## LaBi10CuTa4O28 (P1)
HSEsol results
mean atomic volume: 14.2 Å3/atom

## Mn$_4$Al$_5$Pb (P4/nmm)
r²SCAN results
mass density: 5.70 g/cm³
energy relative to competing phases: 52 meV/atom
cohesive energy of the solid: 3.59 eV/atom
density of states at the Fermi level: 0.41 per eV per atom

## CuMoS$_3$ (Pmc2$_1$)
r²SCAN results
mean atomic volume: 21.7 Å3/atom

## lead hafnate (PbHfO$_3$) (Pnma)
PBEsol results
E$_{form}$: -2.57 eV/atom